| Formula | Symmetry | Theory | Remark | Result |
|---|---|---|---|---|
| K2Co(SeO4)2·2H2O | P-1, #2 | r2SCAN+U | - | max. atomic moment 2.64 μB; saturation magnetization 0.00 T; energy of the lowest non-ferromagnetic order relative to the ferromagnetic state -3 meV per magnetic atom |
| U3N5 | C2/c | r2SCAN | - | max. atomic moment 0.93 μB; saturation magnetization 0.31 T; abs((N_↑ − N_↓)/(N_↑ + N_↓)) at EF 100 %; energy of the lowest non-ferromagnetic order relative to the ferromagnetic state 9 meV per magnetic atom |
| Al5Fe3 | P4/mmm, #123 | r2SCAN | - | max. atomic moment 1.20 μB; saturation magnetization 0.00 T; abs((N_↑ − N_↓)/(N_↑ + N_↓)) at EF 0.00 %; energy of the lowest non-ferromagnetic order relative to the ferromagnetic state -27 meV per magnetic atom |
| AlNiBa2N3 | P21/c, #14 | r2SCAN | - | max. atomic moment 1.08 μB; saturation magnetization 0.00 T; energy of the lowest non-ferromagnetic order relative to the ferromagnetic state -33 meV per magnetic atom |
| Cr4Si3 | Cmcm, #63 | r2SCAN | - | max. atomic moment 2.54 μB; saturation magnetization 0.00 T; abs((N_↑ − N_↓)/(N_↑ + N_↓)) at EF 0.00 %; energy of the lowest non-ferromagnetic order relative to the ferromagnetic state -155 meV per magnetic atom |
| Ca4MgFe8O17 | C2 | r2SCAN+U | the magnetic order is undecided | max. atomic moment 3.98 μB; saturation magnetization 0.33 T; energy of the lowest non-ferromagnetic order relative to the ferromagnetic state -86 meV per magnetic atom |
| HfNiBeS4 | P3m1, #156 | r2SCAN+rVV10 | - | max. atomic moment 0.98 μB; saturation magnetization 0.00 T; abs((N_↑ − N_↓)/(N_↑ + N_↓)) at EF 0.00 %; energy of the lowest non-ferromagnetic order relative to the ferromagnetic state -28 meV per magnetic atom |
| MoCrO3 | P2/c, #13 | r2SCAN+U | - | max. atomic moment 2.41 μB; saturation magnetization 0.00 T; energy of the lowest non-ferromagnetic order relative to the ferromagnetic state -135 meV per magnetic atom |
| MoW2O7 | P21, #4 | r2SCAN+U+rVV10 | the magnetic order is undecided | max. atomic moment 1.69 μB; saturation magnetization 0.40 T; abs((N_↑ − N_↓)/(N_↑ + N_↓)) at EF 100 %; energy of the lowest non-ferromagnetic order relative to the ferromagnetic state 1 meV per magnetic atom |
| Ga2CrO5 | C2/c | r2SCAN+U | - | max. atomic moment 1.74 μB; saturation magnetization 0.00 T; energy of the lowest non-ferromagnetic order relative to the ferromagnetic state -2 meV per magnetic atom |
| Be2Cu2O5 | P1, #1 | r2SCAN | - | max. atomic moment 0.60 μB |
| triclinic nickel metavanadate | - | r2SCAN+U | the magnetic order is undecided | max. atomic moment 1.67 μB; saturation magnetization 0.24 T; energy of the lowest non-ferromagnetic order relative to the ferromagnetic state -1 meV per magnetic atom |
| ReGaI6 | P6322, #182 | r2SCAN+rVV10 | - | max. atomic moment 1.62 μB; saturation magnetization 0.00 T; energy of the lowest non-ferromagnetic order relative to the ferromagnetic state -7 meV per magnetic atom |
| Ba2CuO5B | I-42m, #121 | r2SCAN | - | max. atomic moment 0.75 μB; saturation magnetization 0.09 T; abs((N_↑ − N_↓)/(N_↑ + N_↓)) at EF 100 %; energy of the lowest non-ferromagnetic order relative to the ferromagnetic state 10 meV per magnetic atom |
| V2GaInO6 | Pnma, #62 | r2SCAN+U | - | max. atomic moment 1.44 μB; saturation magnetization 0.00 T; energy of the lowest non-ferromagnetic order relative to the ferromagnetic state -15 meV per magnetic atom |
| calcite-type ytterbium borate | - | r2SCAN | the magnetic order is undecided | max. atomic moment 0.93 μB; saturation magnetization 0.20 T; energy of the lowest non-ferromagnetic order relative to the ferromagnetic state 0.0 meV per magnetic atom |
| AuMn2S3 | Ibam, #72 | r2SCAN | - | max. atomic moment 4.09 μB; saturation magnetization 0.00 T; energy of the lowest non-ferromagnetic order relative to the ferromagnetic state -88.3 meV per magnetic atom |
| copper aluminate | I-42d, #122 | r2SCAN+U | - | max. atomic moment 0.76 μB; saturation magnetization 0.00 T; energy of the lowest non-ferromagnetic order relative to the ferromagnetic state -2 meV per magnetic atom |
| PdMn2 | Cmmm, #65 | r2SCAN | - | max. atomic moment 4.09 μB; saturation magnetization 0.00 T; abs((N_↑ − N_↓)/(N_↑ + N_↓)) at EF 0.00 %; energy of the lowest non-ferromagnetic order relative to the ferromagnetic state -166 meV per magnetic atom |
| RuCuO5 | Cmcm, #63 | r2SCAN+rVV10 | - | max. atomic moment 0.36 μB; saturation magnetization 0.00 T; energy of the lowest non-ferromagnetic order relative to the ferromagnetic state -30 meV per magnetic atom |
| IrMn2O6 | Pnnm, #58 | r2SCAN+U | - | max. atomic moment 2.92 μB; saturation magnetization 0.67 T; abs((N_↑ − N_↓)/(N_↑ + N_↓)) at EF 39 %; energy of the lowest non-ferromagnetic order relative to the ferromagnetic state 33 meV per magnetic atom |
| Fe9O15H4Br | P1, #1 | r2SCAN+U+rVV10 | the magnetic order is undecided | max. atomic moment 3.97 μB; saturation magnetization 0.17 T; energy of the lowest non-ferromagnetic order relative to the ferromagnetic state -221 meV per magnetic atom |
| Cr2Ge3O10 | Cm | r2SCAN+rVV10 | - | max. atomic moment 1.78 μB; abs((N_↑ − N_↓)/(N_↑ + N_↓)) at EF 100 %; energy of the lowest non-ferromagnetic order relative to the ferromagnetic state 10.1 meV per magnetic atom |
| CuIrTi6 | P4/mmm, #123 | r2SCAN | the magnetic order is undecided | max. atomic moment 1.10 μB; saturation magnetization 0.58 T; abs((N_↑ − N_↓)/(N_↑ + N_↓)) at EF 6 %; energy of the lowest non-ferromagnetic order relative to the ferromagnetic state 0.0 meV per magnetic atom |